First-principles data

According to r2SCAN-D4//ωB97X-D3(BJ), the electron-induced heterolytic cleavage SbOBr3 → SbOBr2⁺ + Br⁻ with isomerization of the cation in the gas phase (remark: not checked against measurements) has a thermodynamic threshold energy at 0 K of 7.72 eV.